DFT results

| Compound | Symmetry | Case | Functional | Remark | Result |
|---|---|---|---|---|---|
| 3R-NbS2 | - | pressurized to 1 GPa | vdW-DF-cx | - | density of electronic states g(E) within roughly 0.2 eV on either side of the Fermi level 0.915 states/eV per atom; Fermi velocity averaged over the Fermi surface 2.403 10⁵ m/s |
| Co4PtAl5 | #123 | - | PBEsol+SOC | - | density of electronic states g(E) within roughly 0.2 eV on either side of the Fermi level 0.358 states/eV per atom |
| CaInSn | #194 | pressurized to 0.5 GPa | LDA | doubtful | density of electronic states g(E) within roughly 0.2 eV on either side of the Fermi level 0.355 states/eV per atom |
| Ge2SnTe4 | #12 | (001) in-plane biaxial strain of -0.8% | r2SCAN | - | density of electronic states g(E) within roughly 0.2 eV on either side of the Fermi level 0.375 states/eV per atom; energy relative to the unstrained structure 0.889 meV per atom; mean in-plane stress (negative in compression) -0.531 GPa |
| Ti2NbCu3 | Amm2 | - | PBEsol | - | density of electronic states g(E) within roughly 0.2 eV on either side of the Fermi level 0.778 states/eV per atom |
| BaRhIrSn2 | #119 | (100) in-plane biaxial strain of +2.4% | optB88-vdW | - | density of electronic states g(E) within roughly 0.2 eV on either side of the Fermi level 0.418 states/eV per atom |
| BaIr2In5 | #71 | - | r2SCAN | - | density of electronic states g(E) within roughly 0.2 eV on either side of the Fermi level 0.480 states/eV per atom |
| Zr2InN | #160 | at the lattice parameters of Ti2InN | PBEsol | - | density of electronic states g(E) within roughly 0.2 eV on either side of the Fermi level 0.395 states/eV per atom; Fermi velocity averaged over the Fermi surface 4.012 10⁵ m/s |
| Ta2Au | I4/mmm | - | r2SCAN | - | density of electronic states g(E) within roughly 0.2 eV on either side of the Fermi level 0.559 states/eV per atom; Fermi velocity averaged over the Fermi surface 6.085 10⁵ m/s |
| Ta5Cr2 | R-3m | -1.5% biaxial strain in the (0001) plane | PBEsol | - | density of electronic states g(E) within roughly 0.2 eV on either side of the Fermi level 1.141 states/eV per atom; energy relative to the unstrained structure 7.141 meV per atom; mean in-plane stress (negative in compression) -4.214 GPa |
| CaIrPb2 | #63 | (001) in-plane biaxial strain of +1% | HSEsol | - | density of electronic states g(E) within roughly 0.2 eV on either side of the Fermi level 0.394 states/eV per atom; energy relative to the unstrained structure 1.113 meV per atom; mean in-plane stress (negative in compression) 0.883 GPa |
| ZrSnSe2Te2 | #164 | - | r2SCAN+rVV10 | - | density of electronic states g(E) within roughly 0.2 eV on either side of the Fermi level 0.158 states/eV per atom |
| Ta3Ni4 | I4/mmm | -0.8% biaxial strain in the (110) plane | HSE06 | - | density of electronic states g(E) within roughly 0.2 eV on either side of the Fermi level 0.342 states/eV per atom |
| Pd4InGa5 | Cm | +6.75% shear strain between [010] and [100] | r2SCAN | - | density of electronic states g(E) within roughly 0.2 eV on either side of the Fermi level 0.263 states/eV per atom; energy relative to the unstrained structure 10.35 meV per atom; τ 2.885 GPa |
| PbGeSi | #164 | (0001) in-plane biaxial strain of -2.4% | PBEsol | - | density of electronic states g(E) within roughly 0.2 eV on either side of the Fermi level 0.409 states/eV per atom; mean in-plane stress (negative in compression) 0.841 GPa |
| Sn3Zn2Te5 | R-3m | on the lattice of Pb3Zn2Te5 | r2SCAN | - | density of electronic states g(E) within roughly 0.2 eV on either side of the Fermi level 0.137 states/eV per atom |
| Fe3Ni | #71 | pressurized to 2 GPa | PBEsol | - | density of electronic states g(E) within roughly 0.2 eV on either side of the Fermi level 1.101 states/eV per atom; Fermi velocity averaged over the Fermi surface 2.537 10⁵ m/s; spin polarization near the Fermi level -43.88 %; largest atomic spin magnetic moment 2.533 Bohr magnetons |
| CaLaIrZn | #38 | -2.25% uniaxial deformation along [001] | HSE06 | - | density of electronic states g(E) within roughly 0.2 eV on either side of the Fermi level 0.498 states/eV per atom; Fermi velocity averaged over the Fermi surface 4.341 10⁵ m/s; energy relative to the unstrained structure 2.194 meV per atom; axial stress under uniaxial loading (tensile positive) -1.295 GPa |
| CaPdP | P63/mmc | - | WC | - | density of electronic states g(E) within roughly 0.2 eV on either side of the Fermi level 0.599 states/eV per atom |
| B19 TiPd | Pmma | -3.6% uniaxial strain along [100] | LDA | - | density of electronic states g(E) within roughly 0.2 eV on either side of the Fermi level 1.253 states/eV per atom; Fermi velocity averaged over the Fermi surface 2.687 10⁵ m/s |
| IrNi5 | C2/m | - | r2SCAN-L | - | density of electronic states g(E) within roughly 0.2 eV on either side of the Fermi level 1.400 states/eV per atom; spin polarization near the Fermi level -50.91 %; largest atomic spin magnetic moment 0.733 Bohr magnetons |
| Tl2AsBi | #122 | - | AM05 | - | density of electronic states g(E) within roughly 0.2 eV on either side of the Fermi level 0.176 states/eV per atom |
| Mg3VCo4 | #166 | - | PBEsol | - | density of electronic states g(E) within roughly 0.2 eV on either side of the Fermi level 0.609 states/eV per atom |
| PdCu4In | F-43m | - | PBEsol | - | density of electronic states g(E) within roughly 0.2 eV on either side of the Fermi level 0.328 states/eV per atom |
| YPt2P2 | #129 | - | SCAN | - | density of electronic states g(E) within roughly 0.2 eV on either side of the Fermi level 0.208 states/eV per atom |
| PtCoO2 delafossite | - | - | LDA | - | density of electronic states g(E) within roughly 0.2 eV on either side of the Fermi level 0.141 states/eV per atom |
| SnSSe | #160 | at the lattice parameters of WSSe | SCAN+rVV10 | - | density of electronic states g(E) within roughly 0.2 eV on either side of the Fermi level 0.377 states/eV per atom |
| SrAu3Ni2 | P6/mmm | - | LDA | - | density of electronic states g(E) within roughly 0.2 eV on either side of the Fermi level 0.631 states/eV per atom; largest atomic spin magnetic moment 0.000 Bohr magnetons |
| TiBi2Sb | Cmc21 | - | PBEsol | - | density of electronic states g(E) within roughly 0.2 eV on either side of the Fermi level 0.562 states/eV per atom; isotropic shear modulus μ (Hill approximation) 39.28 GPa; Hill-averaged Young's modulus 99.83 GPa; polycrystalline Poisson's ratio ν (Hill average) 0.271; polycrystalline P-wave velocity 3.542 km/s; transverse elastic wave velocity in the polycrystal 1.986 km/s |
| Ti2InAl | #123 | (100) in-plane biaxial strain of -0.8% | LDA | - | density of electronic states g(E) within roughly 0.2 eV on either side of the Fermi level 0.817 states/eV per atom; Fermi velocity averaged over the Fermi surface 3.119 10⁵ m/s; energy relative to the unstrained structure 1.558 meV per atom; mean in-plane stress (negative in compression) -1.859 GPa |
| Ge2S2SeTe | #6 | ε_biax = +1.5% in the (100) plane, all other strains zero | HSE06+D3(BJ) | - | density of electronic states g(E) within roughly 0.2 eV on either side of the Fermi level 0.201 states/eV per atom |
| HfCr4Ga3 | #123 | - | PBEsol | - | density of electronic states g(E) within roughly 0.2 eV on either side of the Fermi level 0.718 states/eV per atom; spin polarization near the Fermi level -16.62 %; isotropic shear modulus μ (Hill approximation) 69.26 GPa; Hill-averaged Young's modulus 177.2 GPa; elastic stiffness c11 196.4 GPa; elastic stiffness c12 126.7 GPa |